| Compound | Symmetry | System | Method | Remark | Result |
|---|---|---|---|---|---|
| GeSiCSn | R3m | - | r²SCAN | - | density of states within about 0.2 eV of the Fermi level 0.215 states/eV per atom |
| orthorhombic Ni4PdIrFe2 | Pmmm | - | GGA-PBEsol | - | density of states within about 0.2 eV of the Fermi level 0.908 states/eV per atom; spin polarisation near the Fermi level -30.40 %; largest spin moment on one atom 2.902 μB |
| Mg3ZnSe4 | Pm-3m | - | GGA-PBE | doubtful | density of states within about 0.2 eV of the Fermi level 0.059 states/eV per atom |
| hexagonal Ag<sub>6</sub>CSe | P-6m2, hexagonal | - | AM05 | - | density of states within about 0.2 eV of the Fermi level 0.279 states/eV per atom |
| rhombohedral NbReS<sub>2</sub>Se<sub>2</sub> | R3m, rhombohedral | +1% biaxial strain in the (0001) plane | LDA (VWN) | doubtful: the average over energy may be far from the value at the Fermi level itself, and can even change the other way | density of states within about 0.2 eV of the Fermi level 0.661 states/eV per atom |
| C15 ZrZn2 | Fd-3m | at 4 GPa | DFT-LDA | - | density of states within about 0.2 eV of the Fermi level 1.204 states/eV per atom |
| rhombohedral Nb<sub>5</sub>Al<sub>2</sub>C<sub>3</sub> | R-3m, rhombohedral | +2.25% biaxial strain in the (0001) plane, other dimensions held | GGA-PBEsol | - | density of states within about 0.2 eV of the Fermi level 0.354 states/eV per atom; mean in-plane stress, positive in tension 9.729 GPa |
| cubic Ag<sub>3</sub>Zn | Pm-3m, cubic | - | GGA-PBE | - | density of states within about 0.2 eV of the Fermi level 0.267 states/eV per atom; mean Fermi velocity 12.38 10⁵ m/s |
| TiPdSi2 | Pmc21 | - | LDA (VWN) | - | density of states within about 0.2 eV of the Fermi level 0.440 states/eV per atom |
| monoclinic WPtS<sub>4</sub> | P2/m, monoclinic | - | r²SCAN | - | density of states within about 0.2 eV of the Fermi level 0.432 states/eV per atom |
| rhombohedral SrFe<sub>2</sub>HfO<sub>6</sub> | R32, rhombohedral | - | DFT-LDA | - | density of states within about 0.2 eV of the Fermi level 0.414 states/eV per atom; spin polarisation near the Fermi level -75.44 %; largest spin moment on one atom 2.525 μB |
| hexagonal ZrMoS<sub>4</sub> | P-6m2, hexagonal | +0.8% uniaxial strain along [0001] | PBE+D3(BJ) | doubtful | density of states within about 0.2 eV of the Fermi level 0.166 states/eV per atom |
| rhombohedral AgNiAsBr | R3m, rhombohedral | - | PBE+SOC | - | density of states within about 0.2 eV of the Fermi level 0.667 states/eV per atom; mean Fermi velocity 3.223 10⁵ m/s |
| hexagonal AlB<sub>2</sub> | P6/mmm, hexagonal | +2.25% biaxial strain in the (10-10) plane, other dimensions held | rSCAN | doubtful | density of states within about 0.2 eV of the Fermi level 0.122 states/eV per atom |
| tetragonal Si<sub>2</sub>CGe | P-4m2, tetragonal | +2% biaxial strain in the (001) plane, other dimensions held | GGA-PBE | - | density of states within about 0.2 eV of the Fermi level 0.165 states/eV per atom; energy relative to the unstrained cell 7.896 meV/atom; mean in-plane stress, positive in tension 4.191 GPa |
| CaNiPCl | I-4m2 | - | RPBE | - | density of states within about 0.2 eV of the Fermi level 0.677 states/eV per atom |
| monoclinic Ta<sub>3</sub>PtSi<sub>4</sub> | Pm, monoclinic | +2% biaxial strain in the (001) plane, other dimensions held | GGA-PBEsol | - | density of states within about 0.2 eV of the Fermi level 0.524 states/eV per atom; energy relative to the unstrained cell 15.39 meV/atom; mean in-plane stress, positive in tension 7.692 GPa |
| Hf2CN | Pmmn | -0.8% biaxial strain in the (100) plane | GGA-PBE | - | density of states within about 0.2 eV of the Fermi level 0.192 states/eV per atom; energy relative to the unstrained cell 3.053 meV/atom; mean in-plane stress, positive in tension -4.719 GPa |
| hexagonal TaWSe<sub>4</sub> | P-6m2, hexagonal | - | DFT-LDA | - | density of states within about 0.2 eV of the Fermi level 0.424 states/eV per atom |
| hcp Mn | P63/mmc | - | GGA-PBE | - | density of states within about 0.2 eV of the Fermi level 1.452 states/eV per atom; mean Fermi velocity 2.993 10⁵ m/s |
| trigonal MoNbS<sub>2</sub>Se<sub>2</sub> | P3m1, trigonal | on the lattice of MoReS2Se2 | vdW-DF-C09 | - | density of states within about 0.2 eV of the Fermi level 0.490 states/eV per atom |
| hexagonal NbMoS<sub>4</sub> | P-6m2, hexagonal | - | GFN1-xTB (tight binding) | doubtful: it relaxed to a cell whose proportions differ from the given one's by over 8% | density of states within about 0.2 eV of the Fermi level 0.750 states/eV per atom |
| orthorhombic LiAuAsCl | Pmmn, orthorhombic | - | GGA-PBEsol | doubtful: the k-mesh, or the interpolation on it, may be too coarse | density of states within about 0.2 eV of the Fermi level 0.164 states/eV per atom |
| orthorhombic CeNi<sub>4</sub>Si | Cmmm, orthorhombic | +1.5% biaxial strain in the (001) plane | GGA-PBE | doubtful | density of states within about 0.2 eV of the Fermi level 1.091 states/eV per atom |
| hexagonal CaZn<sub>2</sub> | P6/mmm, hexagonal | +2% biaxial strain in the (0001) plane | GGA-PBE | - | density of states within about 0.2 eV of the Fermi level 0.665 states/eV per atom; mean Fermi velocity 5.508 10⁵ m/s; mean in-plane stress, positive in tension 1.694 GPa |
| A15 Cr<sub>3</sub>Si | - | - | LAK | - | density of states within about 0.2 eV of the Fermi level 0.624 states/eV per atom |
| orthorhombic ZrVSiGe | Pmm2, orthorhombic | +2.4% biaxial strain in the (001) plane, other dimensions held | rSCAN | - | density of states within about 0.2 eV of the Fermi level 0.822 states/eV per atom |
| Sn3C2Ge | I-4m2 | -1% uniaxial strain along [110] | r²SCAN | doubtful | density of states within about 0.2 eV of the Fermi level 0.068 states/eV per atom |
| cubic La<sub>2</sub>FeTiS<sub>6</sub> | Fm-3m, cubic | - | DFT-LDA | doubtful | density of states within about 0.2 eV of the Fermi level 0.235 states/eV per atom |
| monoclinic TiPt<sub>3</sub>Si<sub>3</sub>Ge | Pm, monoclinic | - | revTPSS | - | density of states within about 0.2 eV of the Fermi level 0.542 states/eV per atom |
| monoclinic ordered Sn<sub>0.5</sub>Ge<sub>0.5</sub>Se<sub>2</sub> | P2/m, monoclinic | +2% uniaxial strain along [001] | SCAN | doubtful | density of states within about 0.2 eV of the Fermi level 0.092 states/eV per atom |
| Pt2GeSi | Pmc21 | - | r²SCAN | - | density of states within about 0.2 eV of the Fermi level 0.223 states/eV per atom |